DFT results

* Rh in Fm-3m, free-standing 1.14 nm thick (100) film, 6 atomic layers, with 6.9 F atoms/nm² adsorbed in an ordered layer on the top face: r²SCAN (remark: not checked against measurements) energy of adsorption per fluorine atom from 1/2 F2, negative when bound, neglecting zero-point vibrations -3.02 eV
* tetragonal MoSi2 in I4/mmm, unsupported 0.59-nm-thick nanosheet with (101) faces, made, 6 atomic layers thick, terminated on each side by Si 0.99 Å above the next Mo plane before relaxation, ordered top-side F adsorption at 7.4×10¹⁴ atoms/cm²: RPBE on rescaled r2SCAN geometries (remark: not checked against measurements) energy of adsorption per fluorine atom from 1/2 F2, negative when bound, neglecting zero-point vibrations -3.75 eV